Calculations on Al4In2NSb5 in P3m1 with PET-OMAD-S (machine-learned potential) (remark: without LO-TO splitting) yield an ω_max(Γ) of 720 cm-1.

With PET-OMAD-S+D3(BJ) (machine-learned potential), we obtain for Hg5SSe2Te2 in Imm2 (remark: without LO-TO splitting) an ω_max(Γ) of 237 cm-1.